Calculated properties

Crystal; Symmetry; System; Method; Result
Hf2ZrMoN4; P-6m2; ordered P-6m2 structure with 14% unlike-atom pairs; GGA-PBEsol; enthalpy of formation -1.28 eV/atom
HfZr4N5; I4/m; +3.6% biaxial strain in the (100) plane; SCAN; DOS within ~0.2 eV of EF 0.322 states/eV per atom
EuGa4; I4/mmm; -; LAK; highest spin magnetic moment among all atomic sites 6.437 μB
CoNiSi4; P4/mmm; -2% biaxial strain in the (001) plane; PET-MAD-S 1.6 (machine-learned potential); "E(ε) − E(0) 7.918 meV atom⁻¹; average of the two in-plane principal stresses (tension taken as positive) -5.181 GPa"